{"compound": "bare C54-TiSi2(001)", "system": "O atom (bonded to H and C, and to Ti of the surface) of intact adsorbed CF3COOH, coverage 0.64 per nm²", "method": "PBEsol ΔSCF on r2SCAN+rVV10 geometries", "remark": "not checked against measurements; the thin slab distorts; the surface is metastable, as it has a lower form", "XPS chemical shift of O 1s vs. O bonded to H and C in the free CF3COOH molecule, corrected by adding the adsorbate-free surface's work function [eV]": -3.28}
{"compound": "α-cristobalite SiO2(101) surface with 4.9 single silanol groups per nm²", "system": "O atom (in C3H11HfO3Si; bonded to H and Hf; accepting an H bond from O; one of 2 alike) of the adsorbed product of the step Hf-O-H* + SiMe3(NMe2) → Hf-O-SiMe3* + HNMe2 (earlier: HfCl4 binds at O-H and loses Cl as HCl, then H2O replaces the grafted group's Cl with OH, releasing HCl (three times)), adsorbate coverage of 0.61 per nm²", "method": "r2SCAN ΔSCF on r2SCAN+rVV10 geometries", "remark": "not checked against measurements; the product may have lower forms", "shift in O 1s core ionisation energy relative to oxygen attached to 2 H in H2O gas [eV]": -2.26, "initial-state contribution to the O 1s core-level shift relative to O bonded to 2 H in gas-phase H2O [eV]": 0.29, "screening contribution to the O 1s binding energy shift with respect to O bound to 2 H atoms in gaseous H2O [eV]": -2.55}
{"compound": "non-crystalline InGaZnO4", "system": "O atom (neighbours Ga at 1.82 Å (which has 4 O), Zn at 1.92 Å (4 O), Zn at 2.01 Å (4 O); 3.04 Å from the defect) at an O vacancy holding two H (charge 0; as two H on metals; the missing O was bonded to 1 Ga and 3 Zn; nearest metals Zn at 1.7 Å, Zn at 1.9 Å, Zn at 2.5 Å, Ga at 3.1 Å and In at 3.4 Å)", "method": "LAK ΔSCF on r2SCAN geometries", "remark": "not checked against measurements; a learned potential made the glass", "O 1s BE shift vs. mean O BE of the defect-free film [eV]": -0.39}
{"compound": "clean α-Al2O3(0001) slab", "system": "O atom (bonded to H and C; donating an H bond to O) of intact adsorbed CF3COOH, adsorbate coverage of 0.73 per nm²", "method": "HSE06 ΔSCF on r2SCAN+rVV10 geometries", "remark": "not checked against measurements; at best metastable, as a reacted form is lower; a bond of the surface opens", "O 1s binding energy shift relative to O bonded to H and C in gas-phase CF3COOH [eV]": -4.08}
{"compound": "a-InGaZnO (In:Ga:Zn = 2:1:2)", "system": "O atom (of a hydroxyl; neighbours In at 2.12 Å (which has 6 O), In at 2.20 Å (5 O), Zn at 2.27 Å (5 O); H at 0.987 Å; 0.99 Å from the defect) at interstitial H (charge -1; as a hydroxyl; nearest metals Zn at 2.6 Å, In at 2.7 Å, In at 2.7 Å, In at 2.8 Å and Zn at 3.0 Å)", "method": "HSE06 ΔSCF on r2SCAN geometries", "remark": "a learned potential made the glass; metals trap two of the electrons, and in HSE06 such forms are almost never as stable as charge +1; includes a lasting rearrangement of the glass; without the cell's charged background, about 0.2 eV higher per unit of positive charge", "O 1s BE shift vs. mean O BE of the defect-free film [eV]": 0.53}
{"compound": "amorphous SiO2 with an amorphous HfO2 overlayer (model #2)", "system": "O atom (bonded to 4 Hf at 2.11 to 2.39 Å; 2.6 Å into the amorphous HfO2 from the interface) in a stack", "method": "r2SCAN ΔSCF on HSE06 geometries", "remark": "atoms' shifts narrowly missed their lab check; one small model of the interface", "O 1s binding energy shift relative to the average inside the amorphous HfO2 [eV]": 0.08}
{"compound": "baddeleyite-type HfO2", "system": "Sn_Hf–V_O pair, charge 0, on the O site with 3 Hf at 2.04 to 2.14 Å, atom: O with 3 Hf at 2.14 to 2.24 Å and 1 Sn at 2.38 Å, 2.4 Å from the defect", "method": "HSE06 ΔSCF on r2SCAN geometries", "remark": "such values missed their lab check", "O 1s core-level shift relative to the same site in the perfect crystal [eV]": -0.48, "O 1s core-level binding energy shift relative to the average over O sites in the perfect crystal [eV]": -0.22}
{"compound": "amorphous In-Ga-Zn oxide (In:Ga:Zn = 10:1:1)", "system": "O atom (neighbours Ga at 1.81 Å (which has 4 O), In at 2.18 Å (7 O), In at 2.21 Å (6 O), In at 2.63 Å (5 O); 2.59 Å from the defect) at interstitial H (charge -1; as H on metal; nearest metals In at 1.9 Å, In at 2.0 Å, Ga at 2.8 Å, Ga at 3.0 Å and In at 3.1 Å)", "method": "r2SCAN ΔSCF", "remark": "not checked against measurements; a learned potential made the glass; usually not the lowest form at this charge; without the cell's charged background, about 0.2 eV higher per unit of positive charge", "O 1s BE shift vs. mean O BE of the defect-free film [eV]": 0.11}
{"compound": "amorphous In-Ga-O with In:Ga = 1:5", "system": "hydroxyl's O at interstitial H (charge +1)", "method": "HSE06 ΔSCF on r2SCAN geometries", "remark": "a learned potential made the glass; without the cell's charged background, about 0.2 eV higher per unit of positive charge; some sites include a lasting rearrangement of the glass", "average O 1s binding energy shift of 8 sites with respect to the O average in the defect-free film [eV]": 1.41, "ΔBE(O 1s) relative to the O mean in the defect-free film (min of 8 sites) [eV]": 1.06, "shift in O 1s core-electron binding energy (ΔCEBE) from the O average of the film without defects, maximum of 8 sites [eV]": 1.73, "mean shift in O 1s core-electron binding energy (ΔCEBE) across the 4 sites whose first coordination shell is 2 Ga, measured from the O average in the defect-free film [eV]": 1.44, "site-averaged oxygen 1s core-electron binding energy shift (ΔCEBE) for the 3 sites bonded to 1 indium and 1 gallium atoms, relative to the oxygen mean in the defect-free film [eV]": 1.46}
{"compound": "Al2O3 layer on the 4H-SiC(0001) surface", "system": "O atom (bonded to 3 Al at 1.78 to 1.84 Å; 5.9 Å into the amorphous Al2O3 from the interface at the Si face (0001) of 4H-SiC) in a stack", "method": "r2SCAN ΔSCF on HSE06 geometries", "remark": "atoms' shifts narrowly missed their lab check; one small model of the interface", "O 1s binding energy shift relative to the average inside the amorphous Al2O3 [eV]": -0.16}
{"compound": "SiO2/Si(001) stack (structure 2)", "system": "O atom (bonded to 2 Si at 1.59 to 1.62 Å with an angle of 144°; 1.7 Å from the defect's centre; 0.2 Å into the amorphous SiO2 from the interface) at a regular Si-Si bond with added Cl (charge -1; 1.1 Å into the Si from the interface) in a stack", "method": "HSE06 ΔSCF", "remark": "atoms' shifts narrowly missed their lab check; one small model of the interface; the passivant doesn't stay bonded at the defect", "O 1s core-level shift (CLS) referenced to the same atom in the defect-free cell [eV]": -0.44}
{"compound": "a-InGaZnO (In:Ga:Zn = 3:1:1)", "system": "O atom (of those within 4 Å) whose 1s level changes most at an O vacancy holding one H (charge -1; with two electrons trapped on metals)", "method": "r2SCAN ΔSCF", "remark": "not checked against measurements; a learned potential made the glass; without the cell's charged background, about 0.2 eV higher per unit of positive charge; most sites may ionize in a larger cell; some sites include a lasting rearrangement of the glass; most sites are probably less stable than at charge +1", "average O 1s binding energy shift of 9 sites with respect to the O average in the defect-free film [eV]": -0.45, "ΔBE(O 1s) relative to the O mean in the defect-free film (min of 9 sites) [eV]": -1.32, "shift in O 1s core-electron binding energy (ΔCEBE) from the O average of the film without defects, maximum of 9 sites [eV]": 0.32}